compound & symmetry & system & theory & remark & result \\
\hline
Zr4AlC2Sb & P-6m2 & neutral Al-on-Sb antisite, 32-atom cell, from the pure elements & r²SCAN+D3(BJ)-ATM+SOC & doubtful: it includes the strain energy of another functional's geometry & E$_{form}$ 0.34 eV \\
Y2Pt2In3 & C2/m & (100) surface, 9.5 Å film & HSE06 & - & density of electronic states g(E) within roughly 0.2 eV on either side of the Fermi level 0.492 states/eV per atom \\